Simulation summary

Q: What does r2SCAN give for Na2HfSi2O7 (space group P-1) (absolute temperature 300 K)?
A: The 50% thermal conductivity accumulation frequency is 60 cm⁻¹ and the 90% thermal conductivity accumulation frequency is 345 cm⁻¹.

Q: What does r2SCAN+rVV10 give for MgSc2Te4 (space group Fd-3m) (absolute temperature 300 K)?
A: The 50% thermal conductivity accumulation frequency is 30 cm⁻¹ and the 90% thermal conductivity accumulation frequency is 75 cm⁻¹.

Task: estimate the r2SCAN+rVV10 result for aluminum monoselenide (AlSe) (space group P63mc) (absolute temperature 300 K).
Answer: 50% thermal conductivity accumulation frequency 67 cm⁻¹ and 90% thermal conductivity accumulation frequency 111 cm⁻¹

Q: What does r2SCAN+rVV10 give for MnPS4 (space group C2/m) (at 300 K)?
A: The 50% thermal conductivity accumulation frequency is 92 cm⁻¹ and the 90% thermal conductivity accumulation frequency is 207 cm⁻¹.

Task: estimate the r2SCAN+rVV10 result for LaZnAsSe (space group R-3m) (absolute temperature 300 K).
Answer: 50% thermal conductivity accumulation frequency 33 cm⁻¹ and 90% thermal conductivity accumulation frequency 78 cm⁻¹

Task: estimate the r2SCAN+rVV10 result for BaSnS2 (space group P21/c) (absolute temperature 300 K).
Answer: 50% thermal conductivity accumulation frequency 38 cm⁻¹ and 90% thermal conductivity accumulation frequency 105 cm⁻¹

Q: What does r2SCAN give for Hf3Ni4Bi2Sb2 (space group I-42m) (at 300 K)?
A: The 50% thermal conductivity accumulation frequency is 43 cm⁻¹ and the 90% thermal conductivity accumulation frequency is 102 cm⁻¹.

Q: What does r2SCAN give for RbMgBO3 (space group P213) (absolute temperature 600 K)?
A: The 50% thermal conductivity accumulation frequency is 44 cm⁻¹ and the 90% thermal conductivity accumulation frequency is 161 cm⁻¹.

Q: What does r2SCAN give for europium thioaluminate (EuAl2S4) (space group Cccm) (absolute temperature 300 K)?
A: The 50% thermal conductivity accumulation frequency is 91 cm⁻¹ and the 90% thermal conductivity accumulation frequency is 265 cm⁻¹.

Task: estimate the r2SCAN result for Na2PtH4 (space group I4/mmm) (at 300 K).
Answer: 50% thermal conductivity accumulation frequency 47 cm⁻¹ and 90% thermal conductivity accumulation frequency 144 cm⁻¹

Q: What does r2SCAN+rVV10 give for Mg3In2Se6 (space group R3) (absolute temperature 300 K)?
A: The 50% thermal conductivity accumulation frequency is 28 cm⁻¹ and the 90% thermal conductivity accumulation frequency is 73 cm⁻¹.

Task: estimate the r2SCAN+rVV10 result for NbSe2Cl2 (space group P-1) (absolute temperature 600 K).
Answer: 50% thermal conductivity accumulation frequency 39 cm⁻¹ and 90% thermal conductivity accumulation frequency 80 cm⁻¹